Computed values

Crystal & Case & Theory & Remark & Result \\
\hline
aminated (001)-oriented monoclinic HfO2 with surface densities of 3.8 nm⁻² for bridging NH2 and 3.8 nm⁻² for bridging OH & N atom (in F2N; bonded to 2 F, and to N of the surface) of reacted NF3 (split into F2N (on N) and F (on Hf)), areal coverage of 0.95 per square nanometer & HSE06 ΔSCF on r²SCAN+rVV10 geometries & its lab check passed, but had no case like this; the surface is metastable, as it has a lower form; other products may be lower; less sure, as electrons probably drifted into a level that the hole pulls down & N 1s core-level binding energy (CLBE, from the surface's pre-adsorption vacuum level, aligned to one measured peak) 410.37 eV \\
bare NiSi(010), in the setting Pnma, whose b is the shortest axis & N atom (bonded to 2 C and Si) of intact adsorbed SiH2(NEt2)2, coverage 0.44 per nm² & r²SCAN ΔSCF on r²SCAN+rVV10 geometries & its lab check passed, but had no case like this; the thin slab distorts; the surface is metastable, as it has a lower form & N 1s core-level binding energy relative to EF (calibrated against one experimental peak) 398.68 eV \\
β-Si3N4(0001) with 6.0 OH and 6.0 NH per nm² & N atom (in C11H24HfN3; bonded to 2 C and Hf; N-C 1.45 Å, N-Hf 2.03 Å) of reacted HfCp(NMe2)3 (turned into C11H24HfN3 (with H from the slab, on O)), coverage 0.67 per nm² & PBEsol ΔSCF on r²SCAN+rVV10 geometries & its lab check passed, but had no case like this; the surface is metastable, as it has a lower form; other products may be lower & N 1s core-level binding energy (CLBE, from the surface's pre-adsorption vacuum level, aligned to one measured peak) 403.09 eV; N 1s core-level shift with respect to the substrate line 0.17 eV \\
hydroxylated monoclinic ZrO2(001), with 7.5 bridging OH per nm² & N atom (in C8H26HfN4; bonded to H, 2 C and Hf) of reacted Hf(NMe2)4 (turned into C8H26HfN4 (with H2 from the slab, on O)), coverage 0.93 per nm² & PBEsol ΔSCF on r²SCAN+rVV10 geometries & its lab check passed, but had no case like this; other products may be lower & N 1s core-level binding energy (CLBE, from the surface's pre-adsorption vacuum level, aligned to one measured peak) 405.24 eV \\
(101)-oriented α-cristobalite SiO2 with 4.9 × 10¹⁴ surface NH2 groups/cm² & surface N atom (bonded to 2 H and Si, and to Al of the adsorbate; donating an H bond to N; 0.3 Å below the adsorbate-free surface's top heavy atom) beside the adsorbed product of the step N-H* + AlMe2(OiPr) → N-AlMe(OiPr)* + CH4, areal coverage of 0.61 per square nanometer & PBEsol ΔSCF on r²SCAN+rVV10 geometries & its lab check passed, but had no case like this; one of several forms of this termination; the surface is metastable, as it has a lower form; the product may have lower forms & N 1s core-level binding energy (CLBE, from the surface's pre-adsorption vacuum level, aligned to one measured peak) 404.33 eV \\
a-Al2O3 with OH coverage of 7.2 nm⁻² & N atom (in C11H24N3Zr; bonded to 2 C and Zr; accepting an H bond from O; one of 2 alike) of reacted ZrCp(NMe2)3 (turned into C11H24N3Zr (with H from the slab, on O)), areal coverage of 0.45 per square nanometer & HSE06 ΔSCF on r²SCAN+rVV10 geometries & its lab check passed, but had no case like this; one small patch, and a learned potential made the glass; the surface is metastable, as it has a lower form; other products may be lower & N 1s core-level binding energy (CLBE, from the surface's pre-adsorption vacuum level, aligned to one measured peak) 402.97 eV \\
hydroxylated anatase TiO2(001) at a terminal OH coverage of 4.7 nm⁻² & N atom (bonded to 2 C and Si, and to Ti of the surface) of intact adsorbed SiMe2(NMe2)2, areal coverage of 0.78 per square nanometer & PBEsol ΔSCF on r²SCAN+rVV10 geometries & its lab check passed, but had no case like this; the real surface's full reconstruction is left out; at best metastable, as a reacted form is lower & N 1s core-level binding energy (CLBE, from the surface's pre-adsorption vacuum level, aligned to one measured peak) 404.11 eV \\
(2×1)-reconstructed Si(100) surface with one Si–NH2 and one Si–H per dimer, all Si–NH2 on the same side of the row & surface N atom (bonded to 2 H, and to Si of the adsorbate; donating an H bond to N; 1.3 Å above the adsorbate-free surface's top heavy atom) beside reacted Si2H6 (split into H5NSi (with NH2 from the slab, with no bond to the surface) and SiH3 (on Si)), areal coverage of 0.85 per square nanometer & r²SCAN ΔSCF on r²SCAN+rVV10 geometries & its lab check passed, but had no case like this; other products may be lower & N 1s core-level binding energy (CLBE, from the surface's pre-adsorption vacuum level, aligned to one measured peak) 402.39 eV \\
clean Ru(0001) surface & N atom (bonded to 2 C and Zr, and to Ru of the surface; one of 3 alike) of intact adsorbed Zr(NEtMe)4, areal coverage of 0.63 per square nanometer & PBEsol ΔSCF on r²SCAN+rVV10 geometries & its lab check passed, but had no case like this & N 1s core-level binding energy relative to EF (calibrated against one experimental peak) 398.68 eV \\
(NH2 + H)/AlN(10-10) (one Al-NH2 bond per top Al, one N-H bond per top N) & surface N atom (bonded to H and Al, and to Sn of the adsorbate; accepting an H bond from N; level with the adsorbate-free surface's top heavy atom) beside the adsorbed product of the step N-H* + Sn(NMe2)4 → N-Sn(NMe2)3* + HNMe2, areal coverage of 1.08 per square nanometer & r²SCAN ΔSCF on r²SCAN+rVV10 geometries & its lab check passed, but had no case like this; the product may have lower forms & N 1s core-level binding energy (CLBE, from the surface's pre-adsorption vacuum level, aligned to one measured peak) 400.41 eV; N 1s core-level shift with respect to the substrate line -0.45 eV; initial-state term of ΔEB(N 1s) relative to the substrate line -0.53 eV; N 1s core-level shift from the substrate line (final-state part only) 0.08 eV \\
(2×1)-reconstructed Ge(100) surface with one Ge–OH and one Ge–H per dimer, all Ge–OH on the same side of the row & N atom (in C6H18N3Zr; bonded to 2 C and Zr; one of 3 alike) of the adsorbed product of the step O-H* + Zr(NMe2)4 → O-Zr(NMe2)3* + HNMe2, areal coverage of 0.78 per square nanometer & r²SCAN ΔSCF on r²SCAN+rVV10 geometries & its lab check passed, but had no case like this; the product may have lower forms & N 1s core-level binding energy (CLBE, from the surface's pre-adsorption vacuum level, aligned to one measured peak) 402.56 eV \\
bare GaN(10-10) surface & surface N atom (bonded to 3 Ga, and to C of the adsorbate; 0.3 Å below the adsorbate-free surface's top heavy atom) beside intact adsorbed CO2, areal coverage of 1.01 per square nanometer & HSE06 ΔSCF on r²SCAN+rVV10 geometries & its lab check passed, but had no case like this & N 1s core-level binding energy (CLBE, from the surface's pre-adsorption vacuum level, aligned to one measured peak) 402.74 eV; N 1s core-level shift with respect to the substrate line 0.95 eV \\